Calculated properties

Q: What does CCSD(T)//PBE0-D3(BJ) give for the gas-phase reaction Ti(NMe2)3(OH) → Ti(NMe2)2(OH) + NMe2 (remark: not checked against measurements)?
A: The BDE_298 is 339.8 kJ/mol.

Task: estimate the r2SCAN+rVV10 result for the reaction H2 → H* + H* (with one H going to the surface's N) on TiN(100) (clean surface) (1.16 nm² cell) (remark: this method missed its lab check on barriers).
Answer: ΔE‡ (from the adsorbed state) 0.86 eV and ΔE‡ relative to the separated reactants 0.68 eV

Task: estimate the HSE06 on r2SCAN+rVV10 geometries result for an m-Hf0.5Zr0.5O2 (010) slab in vacuum (P21/c, 6 cation layers) (Hf and Zr in alternate planes, with 4 H2O taken up on each face per 27 Å² cell) (remark: this method missed its lab check; some molecules are loosely bound and turn easily; sensitive to the arrangement of H; the k-mesh can miss a band edge).
Answer: ionization energy from the bulk VBM at the surface with the higher vacuum level 7.59 eV and ionisation potential from the bulk valence band maximum at the lower-vacuum-level face 6.37 eV

Task: estimate the HSE06 result for a N-for-O substitution (N_O) in bixbyite yttrium sesquioxide (charge +2, spin 1/2, about C1 symmetry, nucleus: O with 4 Y at 2.17 to 2.35 Å, 4.65 Å from the atom with the most spin).
Answer: ¹⁷O A-tensor eigenvalue of smallest magnitude -0.78 MHz, ¹⁷O A-tensor eigenvalue of intermediate magnitude -0.85 MHz, largest-magnitude principal value of the ¹⁷O hyperfine tensor -4.16 MHz and core contribution to the ¹⁷O Fermi contact term 0.89 MHz

Task: estimate the LAK on r2SCAN geometries result for an O atom (bonded to 2 In, 1 Ga and 1 Zn at 1.88 to 2.33 Å) in In-Ga-Zn oxide (amorphous, 2:2:1 metal atomic ratio) (defect-free, quenched sample 3) (remark: such values missed their lab check; a learned potential made the glass; the sign means little, as η is near 1).
Answer: ¹⁷O quadrupolar coupling constant C_Q -1.83 MHz

Task: estimate the harmonic transition-state theory on r2SCAN+rVV10//rev-vdW-DF2 result for CH3CHCH* dissociation to CH2CHCH* + H* on the NiSi(111) surface exposing both Ni and Si (remark: the same calculation in rev-vdW-DF2 missed its lab check on barriers).
Answer: log10(k_1/s⁻¹), forward step, T = 200 °C -1.9, log10(k_1/s⁻¹), forward step, T = 300 °C 0.6, log10(k_1/s⁻¹), forward step, T = 400 °C 2.4 and 300 °C reverse rate constant per site at unit coverages, log10(k/s⁻¹) -0.1

Task: estimate the RPBE//r2SCAN+rVV10 result for the reaction Al(OCH3)2* + F* + CH3OH(g) → Al(OCH3)3* + HF(g) at a top Al atom (originally bonded to 3 O and 3 F) on fluorinated α-Al2O3(0001) with 15.3 F/nm² (1.37 nm² cell) (remark: not checked against measurements; a state may be metastable).
Answer: ΔE_uptake of the ligand 0.98 eV

Q: What does HSE06 on r2SCAN geometries give for an extra Mo atom in hydrogenated amorphous silicon carbide (SiC:H) with 42% H (Fermi level at mid-gap) (remark: not checked against measurements; the glass is a bond-switching model; no lower charge was tried)?
A: The preferred charge state is 0.00 e.

Task: estimate the PBEsol on r2SCAN geometries result for interstitially incorporated In in amorphous Ta2O5 (charge +2, Fermi level at mid-gap, mean over cells' lowest sites) (remark: not checked against measurements; a learned potential made the glass).
Answer: solution energy referenced to bulk In -0.27 eV and solution energy relative to an isolated In atom -2.99 eV

Q: What does RPBE//r2SCAN+rVV10 give for the removal of one surface atom as H2O(g) on (111)-oriented bixbyite-phase In2O3 with HF adsorbed on its previously bare surface at an areal density of 3.4 nm⁻² (1.78 nm² cell) (remark: not checked against measurements; a rebuilt layer, which a real surface needn't reach; an upper bound)?
A: The lowest-energy removal cost among the sites examined, any ligands taken off the surface is 0.69 eV.

Q: What does LDA give for anatase TiO2 with 1 La for Ti and 1 V for Ti in 8 formula units (lowest arrangement found, stress-free, space group Cm, the ideal anatase cell's axes a ≤ b) (remark: the same calculation in r2SCAN+rVV10 missed its lab check; functionals give different space groups; the cell is polar, so this may be a frozen ferroelectric's response)?
A: The soft-mode frequency along the a axis is 80 1/cm, the soft phonon frequency for polarization along b is 75 1/cm, the polar soft-mode frequency ω_SM along c is 205 1/cm, the proportion of the ionic dielectric response along a arising from the soft phonon is 0.16, the soft-mode fraction of the ionic dielectric constant along b is 0.34 and the soft-mode fraction of the ionic dielectric tensor component ε_ion,cc is 0.21.

Q: What does r2SCAN give for the V_Al–O complex in TiAlN2 (I41/amd) (O next to 2 Al and 3 Ti and 1 N, host N displaced off the lattice sites)?
A: The q_Bader(O) is -1.53 e and the oxygen atomic volume V from Bader partitioning is 10.7 Å^3.

Task: estimate the HSE06 result for the vacancy-As pair (V_C–As_Si) in 4H-carborundum (4H polytype, charge 0, spin 1/2, on the hexagonal site of Si and the quasi-cubic site of C, about Cs symmetry, nucleus: Si with 3 C at 1.87 to 1.98 Å, 3.04 Å from the atom with the most spin, mean of 2 alike) (remark: the isotropic part lacks core polarization).
Answer: isotropic part of the ²⁹Si hyperfine tensor -32.2 MHz and ²⁹Si anisotropic hyperfine parameter b (with A∥ = a + 2b) -5.73 MHz

Q: What does HSE06 on r2SCAN+rVV10 geometries give for Al-doped monoclinic Hf0.5Zr0.5O2 (P21/c) with 6.25% of cation sites doped, charge-compensating O vacancies on 1.56% of O sites and uncompensated O vacancies on a further 3.12% (stress-free, one quasi-random Hf15Zr15Al2O61 cell) (remark: not checked against measurements)?
A: The total energy relative to the ferroelectric orthorhombic phase (Pca21) is -34.5 meV per formula unit.

Q: What does DD-RSH-CAM give for a Mo-for-Y substitution (Mo_Y) in YAG (yttrium aluminium garnet)?
A: The shortest Mo–O separation, defect charge 0 is 2.12 angstrom, the off-centre displacement of the Mo atom at charge 0 is 0.08 angstrom, the shortest Mo–O separation, defect charge -1 is 2.25 angstrom and the off-centre displacement of the Mo atom at charge -1 is 0.01 angstrom.

Task: estimate the HSE06 (relaxed in HSE06) result for the N_O defect in a-Ga-Zn-O (Ga/Zn = 1/2) (at an O site originally bonded to Ga at 1.86 Å, Ga at 1.87 Å, Zn at 2.00 Å) (remark: a learned potential made the glass; not checked against measurements, and a related check on crystals missed; one site in one model).
Answer: effective electron–electron correlation energy U -0.13 eV